Ca2ZnP2 (space group Cmc21) / GGA-PBEsol / calculated Eg 0.9 eV
thallium indium disulfide (space group #166) / HSE06 hybrid DFT / calculated Eg 1.3 eV [expt.: TlInS2 (C2/c): band gap 2.2 eV (indirect)]
gold(I) iodide (space group #138) / r2SCAN+rVV10 / calculated Eg 1.6 eV
AsCdK₃Te (space group #26) / r2SCAN meta-GGA / calculated Eg 0.9 eV